First-principles data

Within PBEsol on HSE06 geometries, a Mn<sub>Ga</sub> center in InGaZnO<sub>4</sub> (P2/m) (Ga and Zn ordered in rows, charge +1, spin 3/2, about Cs symmetry, nucleus: In with 6 O at 2.15 to 2.33 Å, 3.65 Å from the atom with the most spin) is found to have a quadrupole coupling eQVzz/h of ¹¹⁵In of 233 MHz and a net spin on the atom (in its Voronoi cell) of 0.004 electrons. A V<sub>In</sub> center in cubic In<sub>2</sub>O<sub>3</sub> (charge 0, spin 1/2, on the In site with 6 O at a mean 2.19 Å, about C2 symmetry, nucleus: In with 6 O at 2.10 to 2.31 Å, 4.47 Å from the atom with the most spin, mean of 2 alike) was studied in r2SCAN on HSE06 geometries, where its quadrupole coupling eQVzz/h of ¹¹⁵In equals 174 MHz and its net spin on the atom (in its Voronoi cell) equals 0.000 electrons.